DFT results

Formula	Symmetry	Theory	Result
Ga3 Ge1 Pd2 Sc2	Cm	r²SCAN	bulk modulus B_0 120 GPa
Cs1 F6 Fe1 Sr1	Imma	HSE06	maximum absolute local magnetic moment on Fe (atomic-sphere integration) 4.10 Bohr magnetons; maximum absolute local magnetic moment on F (atomic-sphere integration) 0.10 Bohr magnetons
Ag2MgSnSe4	I-4	r²SCAN+rVV10	energy spacing of the two uppermost valence bands 0.10 eV
C4 Cd1 Fe3 O12	P1	r²SCAN+U	valence-band separation E_v1 − E_v2 within the VBM spin channel 0.01 eV; absolute energy difference between the majority- and minority-spin VBMs 0.08 eV
La6Al3S14	P3	r²SCAN	average volume of lanthanum atoms by Bader partitioning 20.7 Å^3; average volume of aluminum atoms by Bader partitioning 4.9 Å^3; average volume of sulfur atoms by Bader partitioning 28.7 Å^3
thorium nitride iodide	P4/nmm	r²SCAN + SOC	r2SCAN band gap with spin-orbit coupling 2.83 eV
Cr1 Nb1	Pm-3m	r²SCAN	volume-normalised absorption cross-section of a small spherical particle in water over 400–700 nm 7.7 μm²/μm³; volume-normalised absorption cross-section of a small spherical particle in water over 700–1350 nm 5.7 μm²/μm³
B2 Co5 Fe1 Zn2	P4/mbm	r²SCAN	nearest-neighbour Co–B distance 2.01 Å; nearest-neighbour Fe–Co distance 2.39 Å; nearest-neighbour Zn–B distance 2.43 Å
Ho3Cu4Si4	Immm	r²SCAN	PDOS(E_F) of holmium 5d orbitals per eV per atom of Ho 0.33; PDOS(E_F) of copper 3d orbitals per eV per atom of Cu 0.084; PDOS(E_F) of silicon 3p orbitals per eV per atom of Si 0.17
Bi1 Se6 Ti2	C2/m	r²SCAN+rVV10	density of states at the Fermi level with spin-orbit coupling 0.32 per eV per atom
Ag1 F4 K2 Rb1	Cmcm	r²SCAN	⟨q_Bader⟩(Rb) 0.89 e; ⟨q_Bader⟩(K) 0.87 e; ⟨q_Bader⟩(Ag) 0.69 e; ⟨q_Bader⟩(F) -0.83 e
Al1 F6 Mg1	Fm-3m	r²SCAN	Drude plasma frequency 1.57 eV; rms electron group velocity at E_F 1.43 ×10⁵ m/s; ρ_0 × λ 29.3 ×10⁻¹⁶ Ω m²; degree of transport spin polarisation -100 %
NaCa2VF8	Cmmm	r²SCAN+U shifted to the HSE06 gap	direct absorption onset at α = 1 μm⁻¹ 6.90 eV; calculated E_onset − E_g 3.27 eV; direct absorption onset at α = 10 μm⁻¹ 7.80 eV; direct absorption coefficient at 589 nm 0.00 per μm; ideal PCE at 0.5 μm absorber thickness (direct transitions only) 0.0 %
As1 Ge2 Sc6 Te3	C2/m	r²SCAN	bulk modulus B_0 75 GPa
CaCo3(CO3)4	P1	r²SCAN+U	fractional change in magnetic moment per fractional change in volume 0.04; inverse volume compressibility 113 GPa
SrMgIrGe2	I-4m2	r²SCAN	volume-normalised absorption cross-section of a small spherical particle in water over 400–700 nm 19 μm²/μm³; volume-normalised absorption cross-section of a small spherical particle in water over 700–1350 nm 10 μm²/μm³